Calculated properties

The reaction MoCl5 → MoCl5* (between the inhibitors) at a full inhibitor layer of butanal (bound by butanal → C4H7O* + ½ H2; 3.8 per nm²) on Ru(0001) (clean surface) (1.57 nm² supercell, gas pressure 10 Pa) was studied in transition-state theory on r²SCAN+rVV10 (remark: not checked against measurements; from a constrained structure, not a true saddle; the adsorbed precursor is ionized, so this holds only at about one per cell; the product can fall back, so it assumes a further step that takes 1 s; the top may be a constrained point on the way into the layer; with estimated vibrations), where its log10 of the net turnover frequency in s⁻¹ at 250 °C, neglecting competing reactions equals 4.1, its log10 of the net turnover frequency in s⁻¹ at 400 °C, neglecting competing reactions equals 2.1 and its log10 of the net turnover frequency in s⁻¹ at 550 °C, neglecting competing reactions equals -0.8.
The reaction N-H* + MoO2(acac)2 → N-MoO2(acac)* + Hacac (MoO2(acac)2 = bis(acetylacetonato)dioxomolybdenum) on AlN(0001) with 3/4 ML NH2 and 1/4 ML NH3 on the top-layer Al atoms (1.00 nm² supercell, gas pressure 10 Pa) was studied in transition-state theory on r²SCAN+rVV10 (remark: this method missed its lab check on sticking probabilities; a higher saddle may lie on the way; an unconfirmed saddle; an upper limit; crowded by its periodic images; from a constrained structure, not a true saddle; other bonds change too; the polar slab has an unscreened field), where its log10 of the net turnover frequency in s⁻¹ at 150 °C, neglecting competing reactions equals -14.0, its log10 of the net turnover frequency in s⁻¹ at 250 °C, neglecting competing reactions equals -12.0, its log10 of the net turnover frequency in s⁻¹ at 350 °C, neglecting competing reactions equals -10.6 and its log10 of the net turnover frequency in s⁻¹ at 450 °C, neglecting competing reactions equals -9.6.
Within transition-state theory on HSE06-D3(BJ)//r²SCAN+rVV10, the reaction Hf(NMe2)4 → HfC8H24N4(H)* (in which the surface's O-H bond parts, with what it took from the surface in brackets; Hf(NMe2)4 = tetrakis(dimethylamido)hafnium) at a full inhibitor layer of pyrrole (bound by pyrrole + OH* → C4H4N* + H2O; 3.3 per nm²), less one molecule per cell, on non-crystalline HfO2 with 6.7 surface OH groups per square nanometer (1.19 nm² supercell, gas pressure 10 Pa) (remark: not checked against measurements; a product has no bond to the surface, and might desorb; from a constrained structure, not a true saddle; one patch of a glass that a learned potential made; the product can fall back, so it assumes a further step that takes 1 s; with estimated vibrations) is found to have a log10 of the net turnover frequency in s⁻¹ at 150 °C, neglecting competing reactions of 0.0, a log10 of the net turnover frequency in s⁻¹ at 250 °C, neglecting competing reactions of -3.5 and a log10 of the net turnover frequency in s⁻¹ at 350 °C, neglecting competing reactions of -6.2.
Within transition-state theory on rev-vdW-DF2//r²SCAN+rVV10, the reaction Mo(NMe2)4 → C8H23MoN4* + H* (by C-H scission; Mo(NMe2)4 = tetrakis(dimethylamido)molybdenum) on Co(0001) (clean surface) (0.84 nm² supercell, gas pressure 10 Pa) (remark: this method missed its lab check on sticking probabilities; crowded by its periodic images; with estimated vibrations) is found to have a log10 of the net turnover frequency in s⁻¹ at 150 °C, neglecting competing reactions of 4.2, a log10 of the net turnover frequency in s⁻¹ at 250 °C, neglecting competing reactions of 4.1, a log10 of the net turnover frequency in s⁻¹ at 350 °C, neglecting competing reactions of 4.1 and a log10 of the net turnover frequency in s⁻¹ at 450 °C, neglecting competing reactions of 4.1.